Simulation summary

At the DFT (LDA) level, a (001) slab of Ti3CN2 in I4/mmm (6.4 Å thick film) (remark: doubtful: it includes the strain energy of another functional's geometry) shows a surface energy of 1.63 J/m2.
At the MACE-MPA-0 (machine-learned potential) level, a (11-20) slab of Sn2GeSTe2 in P3m1 (4.2 Å thick film) shows a surface energy of 0.12 J/m2.
At the DFT (PBEsol) level, a (11-20) slab of AlB2-type MoB2 (10.6 Å thick film) shows a surface energy of 2.52 J/m2.
At the MS2 level, a (010) slab of TaNbSb2 in Imm2 (9.3 Å thick film) (remark: doubtful: it includes the strain energy of another functional's geometry) shows a surface energy of 2.02 J/m2.
At the DFT (PBE) level, a (11-20) slab of In3NAs2 in P3m1 (8.1 Å thick film) (remark: doubtful: it includes the strain energy of another functional's geometry) shows a surface energy of 0.22 J/m2.
According to DFT (r2SCAN), a (11-20) slab of Ta2CS in R-3m (4.9 Å thick film) has a surface energy of 2.00 J/m2.
According to DFT (PBE), a (010) slab of MnP-type CoAs (7.0 Å thick film) has a surface energy of 1.23 J/m2.
At the DFT (PBE) level, a (100) slab of AgCuAu2Sn2 in Immm (4.1 Å thick film) shows a surface energy of 0.59 J/m2.
At the PBE+D3(BJ) level, the (010) surface of Li3Ga2AlO6 in C2/m (4.3 Å film) (remark: doubtful: it includes the strain energy of another functional's geometry) shows a surface energy of 2.31 J/m2.
According to PET-OMat-S (machine-learned potential), the (010) surface of CoCuGaAs in Pmn21 (11.5 Å film) has a surface energy of 1.38 J/m2.
According to DFT (PBEsol), a (010) slab of HfSiO4 in Cmmm (9.8 Å thick film) has a surface energy of 1.54 J/m2.
According to WC, the (010) surface of Ti3CoPd2Ge3 in Amm2 (22.9 Å film) (remark: doubtful: it includes the strain energy of another functional's geometry) has a surface energy of 2.21 J/m2.
According to DFT (PBE), a (010) slab of Ni3In2Sb2 in Cm (6.1 Å thick film) has a surface energy of 0.90 J/m2.
At the DFT (PBE) level, a (010) slab of PtAuSn8 in C222 (17.6 Å thick film) shows a surface energy of 0.32 J/m2.
At the DFT (PBEsol) level, a (0001) slab of α-Ga2O3 in R-3c (11.2 Å thick film) shows a surface energy of 1.11 J/m2.
According to PET-OMat-S (machine-learned potential), the (110) surface of LiH in Fm-3m (18.3 Å film) has a surface energy of 0.73 J/m2.
At the PET-OMat-S (machine-learned potential) level, a (11-20) slab of Na6SiTe in P-6m2 (5.3 Å thick film) shows a surface energy of 0.19 J/m2.
At the DFT (PBEsol) level, a (100) slab of PtNiSi in I-4m2 (3.9 Å thick film) shows a surface energy of 1.82 J/m2.
At the DFT (r2SCAN) level, a (100) slab of Zr4TiC5 in C2/m (14.2 Å thick film) (remark: doubtful: it includes the strain energy of another functional's geometry) shows a surface energy of 3.81 J/m2.
At the DFT (PBE) level, a (101) slab of AuTl2 in I4/mcm (11.1 Å thick film) (remark: doubtful: it includes the strain energy of another functional's geometry) shows a surface energy of 0.36 J/m2.
At the DFT (PBE) level, a (10-10) slab of CuAl3 in P-3m1 (7.2 Å thick film) (remark: doubtful: it includes the strain energy of another functional's geometry) shows a surface energy of 0.64 J/m2.
According to RPBE, the (10-10) surface of Ga3PAs2 in P63mc (6.8 Å film) (remark: doubtful: it includes the strain energy of another functional's geometry) has a surface energy of 0.42 J/m2.
At the DFT (PBEsol) level, a (110) slab of cristobalite-like GeSe2 in I-42d (10.2 Å thick film) shows a surface energy of 0.52 J/m2.
At the WC level, a (001) slab of gamma-LiAlO2 (4.7 Å thick film) shows a surface energy of 1.84 J/m2.
According to CHGNet 0.3.0+D3(BJ) (machine-learned potential), the (11-20) surface of K2ClBr in R-3m (4.6 Å film) has a surface energy of 0.29 J/m2.
According to DFT (LDA), the (0001) surface of CaMg2Sb2 in P-3m1 (22.7 Å film) (remark: doubtful: it includes the strain energy of another functional's geometry) has a surface energy of 0.60 J/m2.
At the DFT (LDA) level, a (001) slab of SnC in Fm-3m (11.9 Å thick film) (remark: doubtful: it includes the strain energy of another functional's geometry) shows a surface energy of 0.92 J/m2.
According to DFT (PBE), a (010) slab of TaVO5 in P21/m (9.4 Å thick film) has a surface energy of 0.62 J/m2.
According to MACE-MPA-0 (machine-learned potential), a (100) slab of NiPb3P4 in I-42m (5.9 Å thick film) has a surface energy of 0.07 J/m2.
According to r2SCAN+rVV10, a (11-20) slab of NiAl3 in R-3m (7.2 Å thick film) (remark: doubtful: it includes the strain energy of another functional's geometry) has a surface energy of 1.56 J/m2.
According to MACE-MPA-0 (machine-learned potential), a (010) slab of W2Mo in Cmmm (14.3 Å thick film) has a surface energy of 3.68 J/m2.
According to DFT (PBEsol), a (11-20) slab of Cd4S3Te in R-3m (9.7 Å thick film) has a surface energy of 0.60 J/m2.